| compound | symmetry | system | lab value | theory | CBM effective mass [mₑ] |
|---|---|---|---|---|---|
| zinc-blende BP | F-43m | uniaxial [001] strain of +2.4% | unstrained BP (zincblende, F-43m): electron mass = 0.67 m_e (300 K) | DFT-LDA | 0.31 |